First-principles data

Calculations on substitutional Mn in diamond cubic Si [Fd-3m] (charge +1, spin 1, about Td symmetry) with DD-PBE0 on HSE06 geometries (remark: may be spin-contaminated) yield a total manganese spin population of 3.62 electrons and a total silicon spin population of -1.62 electrons.
With PBEsol on HSE06 geometries, we obtain for Mn on the Si site in beta-Si3N4 [P63/m] (charge +1, spin 1, about Cs symmetry) a total manganese spin population of 1.65 electrons, a total nitrogen spin population of 0.27 electrons and a total silicon spin population of 0.08 electrons.